{"formula": "GeSiO4", "sg": "C2", "case": "C2 order with 38% unlike pairs", "xc": "DFT-PBE", "mass density [g cm⁻³]": 2.812, "mean distance to the closest neighbouring atom [angstrom]": 1.677, "lattice constant a [angstrom]": 17.57, "lattice parameter b [angstrom]": 8.816, "c-axis lattice parameter [angstrom]": 5.193, "lattice angle β of the conventional cell [deg]": 104.7}
{"formula": "SnS", "sg": "P6₃/mmc", "xc": "rVV10", "mass density [g cm⁻³]": 4.814, "mean distance to the closest neighbouring atom [angstrom]": 2.970, "lattice constant a [angstrom]": 4.049, "c-axis lattice parameter [angstrom]": 7.326, "min. NN distance for Sn [angstrom]": 2.970, "experiment": "SnS (Pnma): density 5.08 g/cm³ (288 to 298 K)"}
{"formula": "PbNbSr₂O₆", "sg": "P4/mmm", "xc": "DFT-PBEsol", "mass density [g cm⁻³]": 6.486, "mean distance to the closest neighbouring atom [angstrom]": 2.206, "lattice constant a [angstrom]": 4.166, "c-axis lattice parameter [angstrom]": 8.428, "⟨d⟩ from the Pb site to its 6 NNs [angstrom]": 2.155}
{"formula": "TiY₃O₆", "sg": "Cm", "xc": "DFT-PBE", "mass density [g cm⁻³]": 4.852, "mean distance to the closest neighbouring atom [angstrom]": 2.104, "lattice constant a [angstrom]": 12.80, "lattice parameter b [angstrom]": 3.601, "c-axis lattice parameter [angstrom]": 6.200, "lattice angle β of the conventional cell [deg]": 100.6}